DFT results

β-Ga2O3 (space group C2/m), silicon-on-gallium substitution complexed with an oxygen self-interstitial, q = -1, 4-fold coordinated Ga site, host Ga–O bond lengths 1.84–1.87 Å | r2SCAN (remark: such values missed their lab check, which had only other elements) | ΔE_B(Ga 2p) w.r.t. perfect bulk (initial-state approx., 1 atom, 2.2 Å from defect center) -0.73 eV | ΔE_B(Ga 2p) w.r.t. perfect bulk (initial-state approx., 1 atom, 2.3 Å from defect center) -0.26 eV | ΔE_B(Ga 2p) w.r.t. perfect bulk (initial-state approx., 1 atom, 3.0 Å from defect center) -0.16 eV | ΔE_B(Ga 2p) w.r.t. perfect bulk (initial-state approx., 1 atom, 3.5 Å from defect center) -0.20 eV | ΔE_B(Ga 2p) w.r.t. perfect bulk (initial-state approx., 1 atom, 3.7 Å from defect center) -0.20 eV | ΔE_B(Ga 2p) w.r.t. perfect bulk (initial-state approx., 1 atom, 3.8 Å from defect center) -0.11 eV